{"formula": "monoclinic Pd4Ba4Si3", "sg": "C2/c", "xc": "DFT-r2SCAN", "states at the Fermi level [per eV per atom]": 0.38}
{"formula": "Rb2AgSnBr5", "sg": "Cmc21", "xc": "r²SCAN+rVV10", "hole mass (along b) [m_e]": 0.93, "hole mass (along a) [m_e]": 1.4, "hole mass (along c) [m_e]": 2.9}
{"formula": "orthorhombic Ni4Y3Si4", "sg": "Immm", "xc": "DFT-r2SCAN", "interband ε2 (3 eV)": 6.8, "interband ε2 (5 eV)": 8.5}
{"formula": "BaSrGa2", "sg": "P4/mmm", "xc": "DFT-r2SCAN", "reflectance (450 nm) [%]": 60, "reflectance (550 nm) [%]": 59, "reflectance (633 nm) [%]": 58, "reflectance (650 nm) [%]": 58}
{"formula": "CsIr(PO4)2", "sg": "C2/m", "xc": "DFT-r2SCAN", "mean field temperature [K]": 260, "Curie Weiss temperature [K]": -334}
{"formula": "monoclinic In2PbI2Cl2", "sg": "C2/m", "xc": "r²SCAN+rVV10", "nearest neighbours (Pb–Cl) [Å]": 2.90, "nearest neighbours (Pb–I) [Å]": 3.20, "nearest neighbours (In–I) [Å]": 3.27}
{"formula": "orthorhombic Zn5Co5Sc2", "sg": "Pmmm", "xc": "DFT-r2SCAN", "states at the Fermi level [per eV per atom]": 0.50}
{"formula": "monoclinic ordered CsBa0.5Sr0.5F3", "sg": "P21/c", "xc": "DFT-HSE06", "computed least direct gap [eV]": 8.10, "computed band gap with spin-orbit coupling [eV]": 8.05}